Computed values

With r2SCAN+rVV10 with HSE06 band edges, we obtain for a CoGa<sub>3</sub>(111)/CsS(010) Schottky contact (remark: this method failed a lab check: a barrier's change between two metals on one substrate) an electron barrier of 2.15 eV and a hole barrier of 0.55 eV.

Calculations on PtSi(001)/Si(001) interface with Se substituted for Si (0.84×10¹⁴ per cm²) with HSE06 (remark: an idealized interface; the same calculation in r2SCAN failed its lab check) yield an electron barrier of 0.62 eV and a hole barrier of 0.53 eV.

With r2SCAN+rVV10 with HSE06 band edges, we obtain for Pm-3m LaCd(110) on F-43m CuCl(110) (remark: this method failed a lab check: a barrier's change between two metals on one substrate) an electron barrier of 0.45 eV and a hole barrier of 1.91 eV.

With r2SCAN with hybrid band edges, we obtain for amorphous Ta0.8Dy0.2O2.3 on 4H-SiC (remark: a learned potential made the glass; this method failed a lab check: barrier for electrons; 4f levels left out) an electron barrier of 0.211 eV.

With r2SCAN+rVV10 with HSE06 band edges, we obtain for a NbSe<sub>3</sub>(001)/monoclinic HfZrO<sub>4</sub>(001) [ferroelectric hafnia (100)] Schottky contact (remark: this method failed a lab check: a barrier's change between two metals on one substrate) an electron barrier of 2.36 eV and a hole barrier of 3.35 eV.

With r2SCAN+rVV10 with HSE06 band edges, we obtain for a Zr(0001)/AlAs(110) Schottky contact (remark: this method failed a lab check: a barrier's change between two metals on one substrate) an electron barrier of 0.67 eV and a hole barrier of 1.31 eV.

With r2SCAN with hybrid band edges, we obtain for amorphous Sr2Y2O5 on 4H-SiC (remark: a learned potential made the glass; this method failed a lab check: barrier for electrons) an electron barrier of -0.143 eV.

With r2SCAN with HSE06 band edges, we obtain for WSi2 on In2AsP(110) (remark: this method failed a lab check: a barrier's change between two contacts on one III–V crystal; this method failed a lab check: a barrier's change between two nitrides or other such compounds on Si or Ge) an electron barrier of -0.29 eV and a hole barrier of 1.05 eV.

With r2SCAN+rVV10 with HSE06 band edges, we obtain for the SrHfO<sub>3</sub>(001)/Mo(110) interface an electron barrier of 1.42 eV.

With r2SCAN with HSE06 band edges, we obtain for RuO2 on InAlP2(001) (remark: this method failed a lab check: a barrier's change between two contacts on one III–V crystal; this method failed a lab check: a barrier's change between two nitrides or other such compounds on Si or Ge) an electron barrier of 1.41 eV and a hole barrier of 0.82 eV.

Calculations on a WTe<sub>2</sub>(001)/BaCO<sub>3</sub>(001) Schottky contact with r2SCAN+rVV10 with HSE06 band edges (remark: this method failed a lab check: a barrier's change between two metals on one substrate) yield an electron barrier of 4.82 eV and a hole barrier of 1.45 eV.

Calculations on a Sm(0001)/KCl(100) Schottky contact with r2SCAN+rVV10 with HSE06 band edges (remark: this method failed a lab check: a barrier's change between two metals on one substrate; 4f levels left out) yield an electron barrier of 1.01 eV and a hole barrier of 5.59 eV.

With r2SCAN with HSE06 band edges, we obtain for Hf2Ga3 on CdSe(000-1) (remark: this method failed its lab check) an electron barrier of 0.01 eV and a hole barrier of 1.40 eV.

With r2SCAN with HSE06 band edges, we obtain for NbNi3 on InGaP2(001) (remark: this method failed its lab check) an electron barrier of 0.98 eV and a hole barrier of 0.76 eV.

With r2SCAN+rVV10 with HSE06 band edges, we obtain for monolayer arsenene on TaC(100) (remark: this method failed a lab check: a barrier's change between two contacts, against spectra) an electron barrier of 0.286 eV and a hole barrier of 1.818 eV.

Calculations on H-terminated diamond(001) with a V<sub>3</sub>B<sub>2</sub> overlayer with r2SCAN with HSE06 band edges (remark: this method failed its lab check) yield an electron barrier of 4.94 eV and a hole barrier of 0.36 eV.

With r2SCAN with HSE06 band edges, we obtain for PtGe2 on GaSb(001) (remark: this method failed a lab check: a barrier's change between two contacts on one III–V crystal; this method failed a lab check: a barrier's change between two nitrides or other such compounds on Si or Ge) an electron barrier of 0.40 eV and a hole barrier of 0.14 eV.

With r²SCAN, we obtain for Pt substituting for Zr at the ZrB<sub>2</sub>(0001)/GaN(0001) interface (2.85×10¹⁴ per cm²) (remark: the cell has a built-in field; a lone dopant may differ; an idealized interface; this method failed its lab check on Si and Ge) an electron barrier of 0.66 eV and a hole barrier of 1.69 eV.

Calculations on P-3m1 PdTe2(0001) on R-3m CuInO2(11-20) with r2SCAN+rVV10 with HSE06 band edges (remark: this method failed a lab check: a barrier's change between two metals on one substrate) yield an electron barrier of 0.79 eV and a hole barrier of 0.89 eV.

With r2SCAN with HSE06 band edges, we obtain for PtIn2 on BeTe(001) (remark: this method failed its lab check) an electron barrier of 1.82 eV and a hole barrier of 0.59 eV.

With r2SCAN with HSE06 band edges, we obtain for ScB12 on SiGe(001) (remark: this method failed its lab check) an electron barrier of 0.56 eV and a hole barrier of 0.47 eV.

With r2SCAN with HSE06 band edges, we obtain for 4H-SiC(000-1) with a HfAl<sub>3</sub> overlayer (remark: this method failed its lab check) an electron barrier of 2.21 eV and a hole barrier of 0.93 eV.

With r2SCAN+rVV10 with HSE06 band edges, we obtain for a NbRu(101)/MgAs<sub>4</sub>(103) Schottky contact (remark: this method failed a lab check: a barrier's change between two metals on one substrate) an electron barrier of 0.61 eV and a hole barrier of 0.79 eV.

Calculations on monolayer phosphorene on Hf(0001) with r2SCAN+rVV10 with HSE06 band edges (remark: the sheet didn't stay whole; this method failed a lab check: a barrier's change between two contacts, against spectra) yield an electron barrier of 0.80 eV and a hole barrier of 0.717 eV.

Calculations on Cmcm CaTi2O4(001) on Pmc21 InGaN2(010) [wurtzite (10-10)] with r2SCAN+rVV10 with HSE06 band edges (remark: this method failed a lab check: a barrier's change between two metals on one substrate) yield an electron barrier of -0.19 eV and a hole barrier of 1.79 eV.

With r2SCAN with HSE06 band edges, we obtain for Cd<sub>2</sub>SeTe(110) with a TaIr overlayer (remark: this method failed its lab check) an electron barrier of -0.36 eV and a hole barrier of 1.46 eV.

Calculations on GaN with an a-Ti<sub>0.7</sub>Sc<sub>0.3</sub>O<sub>1.85</sub> overlayer with r2SCAN with hybrid band edges (remark: a learned potential made the glass; this method failed a lab check: barrier for electrons) yield an electron barrier of 0.819 eV.

With r2SCAN with HSE06 band edges, we obtain for N-terminated diamond(001) with a TiSi<sub>2</sub> overlayer (remark: this method failed its lab check) an electron barrier of 3.12 eV and a hole barrier of 2.18 eV.

Calculations on HfGe on InAlAs2(001) with r2SCAN with HSE06 band edges (remark: this method failed its lab check) yield an electron barrier of 0.51 eV and a hole barrier of 0.85 eV.

Calculations on a NbAs<sub>2</sub>(001)/ZnGeAs<sub>2</sub>(110) Schottky contact with r2SCAN+rVV10 with HSE06 band edges (remark: this method failed a lab check: a barrier's change between two metals on one substrate) yield an electron barrier of 0.88 eV and a hole barrier of 0.14 eV.

With r2SCAN with HSE06 band edges, we obtain for ZrSi on SiGe(110) an electron barrier of 0.53 eV and a hole barrier of 0.50 eV.

With r2SCAN with HSE06 band edges, we obtain for H-terminated diamond(111) with a NbRh overlayer (remark: this method failed its lab check) an electron barrier of 4.09 eV and a hole barrier of 1.20 eV.